First-principles data

trigonal ordered In0.5Ga0.5P0.5As0.5 (space group P3m1, #156), in the InAlPAs lattice by r2SCAN+D3(BJ) -> calculated VBM–CBM gap 0.73 eV